| Compound | Symmetry | System | Method | Remark | Result |
|---|---|---|---|---|---|
| aqueous reaction C2H10O3Si3 (SMILES C[Si]1(C)O[SiH2]O[SiH2]O1) + H3PO4 → Si(CH3)2(OP(O)(OH)2)(OSiH2OSiH2OH) | - | 1 M in pure H2O, no dissociation, no explicit solvent waters | ωB97M-V/SMD//B3LYP-D4 | checked against only a few measurements | ΔG_rxn at 25 °C 3.0 kJ mol⁻¹; electronic energy change of the reaction -47.3 kJ mol⁻¹ |
| hydroxylated monoclinic HfO2(-111) surface (2.3 terminal OH/nm², 2.3 bridging OH/nm²) | - | O atom (in C5O5W; bonded to C; O-C 1.15 Å) of the adsorbed product of the step W(CO)6 → W(CO)5* + CO, at a coverage of 0.76/nm² | PBEsol ΔSCF on r2SCAN+rVV10 geometries | its lab check passed, but had no case like this; the product may have lower forms | O 1s core ionization energy (relative to the vacuum level of the surface with no adsorbate, calibrated using one experimental peak) 537.64 eV; O 1s core-level shift with respect to the substrate line 2.29 eV |
| GaAs | - | Si–Si complex (Si_As–Si_As), charge -1, spin 1/2, about C2v symmetry, nucleus: As with 4 Ga at 2.45 to 2.46 Å, 8.05 Å from the atom with the most spin, mean of 2 alike | HSE06 | probably depends on the cell's size | eQV_zz/h at the ⁷⁵As nucleus 8.83 MHz; ηQ 0.22; spin density integrated over the atom's Voronoi cell 0.019 electrons; site-projected net spin of p character (PAW sphere) 0.012 electrons |
| the aqueous cleavage of the Si-H bond of SiH(SiH3)F-H (a cluster model of silicon) by water | - | 3 further explicit waters, in pure water, associative path | B3LYP-D4/C-PCM | this method missed its lab check | ΔG at 25 °C from the lower to the upper of the two points defining the ωB97M-V barrier 78.8 kJ mol⁻¹ |
| regular O atom near the interface of Al2O3 on As-terminated In0.5Ga0.5As(001) | - | 1.0 Å into the amorphous Al2O3 from interface 1, the upper As-terminated (001) face of In0.5Ga0.5As against Al2O3, total charge +1, reaction: H in a bond of the channel → H on the interface's O | r2SCAN + harmonic transition-state theory | one path at one site in one model; only H's modes are counted; no tunnelling; not checked against measurements | forward kinetic isotope effect, kH/kD, at 125 °C 2.2; forward kinetic isotope effect, kH/kD, at 400 °C 1.7; kinetic isotope effect on the reverse rate constant, kH/kD, at 125 °C 5.2; kinetic isotope effect on the reverse rate constant, kH/kD, at 400 °C 2.7 |
| BiSbTe3 | P2/m | In dopant on a Sb site (In_Sb), ordered alloy | HSE06 | an unsure finite-size correction; spin-orbit coupling matters here, and is left out; a charge may not be stable; a lower state may be missing; this method missed its lab check | transition level ε(0/2−) measured from the VBM 0.55 eV; transition level ε(0/2−) measured down from the CBM 0.09 eV |
| Au | Fm-3m | Ar on Au's site at the 1/2⟨110⟩ 60° dislocation, Burgers vector 1/2⟨110⟩, line along ⟨110⟩, glide plane (111), one defect per 8.7 Å of line | r2SCAN on PBEsol geometries | this method missed its lab check in other metals | dislocation binding energy Eb (Eb > 0 means attraction) 0.57 eV |
| trimethylsilylated α-cristobalite SiO2(101) (2.4 OSiMe3/nm², 2.4 OH/nm²) | - | C atom (in a molecule with no bond to the surface; bonded to H, C and N; 0.5 Å above the adsorbate-free surface's top heavy atom) of intact adsorbed imidazole, at a coverage of 0.61/nm² | PBEsol ΔSCF on r2SCAN+rVV10 geometries | its lab check passed, but had no case like this; one of several forms of this termination | C 1s core ionization energy (relative to the vacuum level of the surface with no adsorbate, calibrated using one experimental peak) 290.79 eV |
| RhAl | Pm-3m | randomly distributed substitutional Ni on Rh sites, 11.8 defects per 100 lattice sites, i.e. 24% of the Rh sublattice | PBEsol | - | atomic RMSD from ideal lattice sites 0.04 Å; largest principal lattice strain in any cell vs. the perfect crystal at the same volume (±2 points) 0.3 % |
| 3C-SiC | F-43m | Zn on Si's site, 3C polytype, charge 0, spin 1, about C3v symmetry, nucleus: C with 4 Si at 1.89 to 1.90 Å, 2.96 Å from the atom with the most spin, mean of 6 alike | HSE06 | - | A(¹³C) principal value (smallest in magnitude) 3.02 MHz; A(¹³C) principal value (second largest in magnitude) 3.10 MHz; largest-magnitude principal value of the ¹³C hyperfine tensor 10.9 MHz; core spin-polarisation contribution to the ¹³C Fermi contact term -2.79 MHz |
| reaction SiCl* → Cl* + Si* on Ni-terminated δ-Ni2Si(100) (axes b < a < c) precovered with 3.8 SiCl per nm² | - | simulation cell of 1.05 nm² in the surface plane | r2SCAN+rVV10//rev-vdW-DF2 | the same calculation in rev-vdW-DF2 missed its lab check on clean surfaces' barriers; the clean surface's value is doubtful | ΔEa,app (covered − clean), with gas-phase reference states 0.05 eV |
| HfSiO4 | I41/amd | interstitial Pd atom (Pd_i) | HSE06 | a lower state may be missing; this method missed its lab check on levels | ZPL of the conduction-band-to-defect transition (initial charge state +1) 3.69 eV; lattice relaxation energy for electron capture by the +1 charge state 1.25 eV; ⟨ħω⟩ (e⁻ capture, initial q = +1) 70 meV; lower bound on the Huang–Rhys factor S for electron capture in charge state +1 17.8; classical NMP barrier (e⁻ capture, initial charge state +1) 1.19 eV; PL peak position for radiative electron capture by the +1 charge state 2.44 eV |
| diffusion of the pair of substitutional S and a vacancy on Cu sites along the coincidence interface of Al-terminated θ-CuAl2(001) with TiN(001) | - | 1:4 lattice match, 0° rotation, strains of 0.3% and 0.3% in TiN | PBEsol | the same calculation in r2SCAN missed its lab check; an idealized interface; a path might leave an antisite behind; the defect's lowest form includes an antisite, and might come apart; a lower path may exist | excess migration barrier over bulk for the easiest direction 0.60 eV; migration barrier in the easiest direction minus the bulk's, plus the segregation energy 0.49 eV |
| α-Al2O3 (0001) (hydroxylated, bridging OH: 15.3 nm⁻²) | - | C atom (in C3NiO3; bonded to O and Ni; one of 3 alike) of the adsorbed product of the step Ni(CO)4 → Ni(CO)3* + CO, at a coverage of 0.73/nm² | r2SCAN+rVV10 | the product may have lower forms | C–O bond length 1.15 Å; C–Ni bond length 1.78 Å; height along the surface normal, measured from the adsorbate-free slab's topmost heavy atom 2.6 Å |
| clean tantalum (110) surface | - | ordered monolayer of the phosphonic acid C10H6F17O3P (R-PO(OH)2 → RPO3* + H2, R = 1H,1H,2H,2H-perfluorodecyl) | BEEF-vdW on rev-vdW-DF2 geometries | this kind of calculation missed its lab check | most favourable monolayer density in terms of energy per molecule (of 2.61, 3.26 and 3.72) 3.26 molecules/nm² |
| the aqueous cleavage of the Ge-Ge bond of Ge(OH)2F-GeH3 (a cluster model of germanium) by water | - | 3 further explicit waters, in pure water, associative path | LC-ωPBE-D3(BJ)/SMD//B3LYP-D4 | this method missed its lab check; a structure keeps a stray imaginary mode | ΔG of the product complex vs. separated reactants (25 °C) 26.1 kJ mol⁻¹ |
| amorphous In-Ga-O with In:Ga = 1:5 | - | Ga atom (with a share of the trapped electrons; neighbours O at 1.90, 1.91 and 1.95 Å; nearest metal Ga at 2.50 Å; 1.36 Å from the defect) at an O vacancy (charge 0; the missing O was bonded to 3 Ga; nearest metals Ga at 1.4 Å, Ga at 1.8 Å, Ga at 2.2 Å, Ga at 3.4 Å and Ga at 3.4 Å) | r²SCAN | such values missed their lab check; a learned potential made the glass | C_Q (e²qQ/h) of ⁷¹Ga -22.8 MHz; asymmetry parameter η of the electric field gradient tensor 0.70 |
| amorphous phase of In-Ga-Zn-O with 4:2:3 cation stoichiometry | - | In atom (bonded to 5 O; 3.48 Å from the defect) at an O vacancy (charge +2; the missing O was bonded to 4 In; nearest metals In at 2.3 Å, In at 2.5 Å, In at 2.6 Å, Zn at 3.2 Å and In at 3.4 Å) | r²SCAN | not checked against measurements; a learned potential made the glass; without the cell's charged background, about 0.2 eV higher per unit of positive charge; with the core hole its sign may differ | In 1s binding energy shift in the initial-state approximation, relative to the In mean in the pristine film 0.41 eV; initial-state ΔBE(In 1s) vs. the same atom without the defect 0.23 eV |
| luzonite Ga3AlAs4 | P-43m | Cr dopant on a Ga site (Cr_Ga), ordered alloy | DD-RSH-CAM | - | nearest-neighbour Cr–As distance, charge state +1 2.47 Å; displacement of Cr from the lattice site in charge state +1 0.03 Å; nearest-neighbour Cr–As distance, charge state 0 2.48 Å; displacement of Cr from the lattice site in charge state 0 0.14 Å; nearest-neighbour Cr–As distance, charge state -1 2.52 Å; displacement of Cr from the lattice site in charge state -1 0.00 Å |
| HfZrO4 | Pc | F–Ta complex (F_O–Ta_Hf), atomically ordered alloy, global-minimum geometry for each charge state q | HSE06 | the pair may not be bound; the supercell may bias an open shell's anisotropy; its two charges lie on unlike sites or axes; not checked against measurements | Fermi level above EV at which the stable charge state changes between +1 and -2, for a hydrostatic volume change of -1.5% 4.950 eV; Fermi level above EV at which the stable charge state changes between +1 and -2, for a hydrostatic volume change of +1.5% 4.892 eV; thermodynamic transition level ε(+1/-2) relative to the valence band maximum under -2% biaxial strain in the (001) plane 4.914 eV; thermodynamic transition level ε(+1/-2) relative to the valence band maximum under +2% biaxial strain in the (001) plane 4.921 eV; (+1/-2) charge transition level above the VBM at -1% strain under uniaxial stress along [100] 4.891 eV; (+1/-2) charge transition level above the VBM at +1% strain under uniaxial stress along [100] 4.942 eV |
| diamond-cubic Ge | Fd-3m | C on Ge's site next to N on Ge's site, at the measured lattice, charge 0, C3v symmetry, atom: the defect's C, with 3 Ge as neighbours | r²SCAN | the cell may be too small | Einstein wavenumber ν̃_E in the stiffest direction with the remaining atoms held fixed 602 cm-1; middle principal Einstein frequency of the atom with the rest of the lattice held fixed 601 cm-1; Einstein-oscillator wavenumber ν̃_E for one atom vibrating along its axis of smallest force constant in an otherwise rigid lattice 306 cm-1 |
| t-phase (P42/nmc) Hf0.5Zr0.5O2 with Gd and Si dopants on 12.5% and 6.25% of the cation sites and compensating vacancies on 3.12% of the O sublattice | - | zero stress, one Hf13Zr13Gd4Si2O62 special quasirandom structure (SQS) | PBEsol | the same calculation in r2SCAN+rVV10 missed its lab check; the tetragonal cell is distorted, and is tetragonal only on average | one third of the trace of the static dielectric tensor at fixed strain 31.5; smallest principal value of εr^S (static) 27.8; ε2^S (static, ε1^S ≤ ε2^S ≤ ε3^S, principal values) 32.0; maximum principal static dielectric constant, strain-clamped 34.7 |
| amorphous In-Zn-O with In:Zn = 2:1 | - | O atom (bonded to 3 In and 1 Zn; 2.85 Å from the defect) at interstitial H (charge -1; as a hydroxyl; nearest metals In at 2.4 Å, In at 2.5 Å, Zn at 2.6 Å, In at 2.7 Å and In at 2.8 Å) | r²SCAN | such values missed their lab check; a learned potential made the glass; it may ionize in a larger cell; metals trap two of the electrons, and in HSE06 such forms are almost never as stable as charge +1; includes a lasting rearrangement of the glass | ¹⁷O QCC (C_Q) -2.62 MHz; asymmetry parameter η of the electric field gradient tensor 0.25 |
| m-ZrO2 (001) slab in vacuum (P21/c, 6 cation layers) | - | (2×1) surface supercell, unpassivated, 1 Sr_Zr + 1 V_O per 54 Å², dopants in the central layers | r2SCAN+rVV10 | not checked against measurements; the doped film is only metastable | dissolution energy of rocksalt SrO with displaced host cations forming monoclinic ZrO2 1.006 eV per Sr; absolute value of the change in the vacuum potential jump on dopant incorporation 0.59 eV |